First-principles data

Crystal  Case  Functional  Shortest N-Rh distance (adsorbate N, surface Rh) [Å]  d_C–N of the adsorbed species [Å]  N–N bond distance in the adsorbate [Å]
(CH₃)₂NNH₂ adsorbed on Rh(111) with an F precoverage of 9.9 nm⁻²  cell cross-section 1.01 nm^2  rev-vdW-DF2  2.30  1.45  1.33